DFT results

Compound & Symmetry & System & expt. & Functional & Ionization potential [eV] \\
\hline
In3GaTe4 & I-42m & (100) surface, 4.1 Å film & - & r²SCAN & 4.92 \\
rutile-type silicon dioxide & - & (110) facet, 14.8 Å film & SiO2 (amorphous): ionisation energy = 9.4 eV & SCAN & 8.28 \\
lithium calcium silicate (Li2CaSiO4) & I-42m, No. 121 & (100) facet, 7.6 Å film & - & LDA & 7.11 \\
ilmenite nickel(II) titanate & - & (0001) facet, 18.4 Å film & - & GGA-PBE & 6.88 \\